Calculated properties

| crystal | system | functional | remark | result |
|---|---|---|---|---|
| α-quartz SiO2(0001) with 9.7 geminal OH groups per nm² | etch step (*O)2SiF2 + HF(g) → (*O)SiF3 + *OH (HF breaking the Si-O back bond, with a neighbouring group of the surface as the proton's relay), surface area of 1.44 nm² per cell | r²SCAN+rVV10 | this method missed its lab check on barriers; a higher saddle may lie on the way; the saddle covers only a later part of the step; the saddle covers only part of the step | reverse barrier 0.53 eV |
| Si(001)-(2×1):H surface, apart from the reacting sites | reaction SiH3* + H* → SiH2* + H2(g) (elimination from an adsorbed fragment; the group's H leaves with the other site's H) at the two atoms of one dimer (Si-SiH3 and Si-H), A = 2.36 nm² per surface cell | r²SCAN+rVV10 | not checked against measurements; the path's product lies well above the lowest | reverse barrier (from the adsorbed products) 0.10 eV |
| Si0.5Ge0.5(100)-(2×1), with one Cl on each dimer atom | etch step (*Si)2GeCl2 + Cl(g) → (*Si)GeCl3 + *Si• (Cl• breaking the Ge-Si back bond, from the Ge side; once the site has reacted with 1 Cl2), one Ge at the site coordinated before the step to Cl at 2.14 and 2.24 Å and Si at 2.37 and 2.46 Å, 1.22 nm² simulation cell | r²SCAN+rVV10 | this method missed its lab check on barriers; includes the strain of a crowded layer; its electronic state is in doubt; one random arrangement of the alloy; semilocal DFT tends to lower or remove radicals' barriers; the etchant has already bound at the start; the path was followed in a higher electronic state; the saddle covers only part of the step; the saddle may be that of another motion | reverse barrier 0.86 eV |
| bare bixbyite In2O3(111) | ligand transfer O* + SF4 → O-SF3* + F*, which hands F to a top In atom (originally bonded to 5 O), 1.78 nm² cell | RPBE//r²SCAN+rVV10 | not checked against measurements; a lower path may exist; other bonds change too; the ligand ends on another atom | reverse barrier 1.84 eV |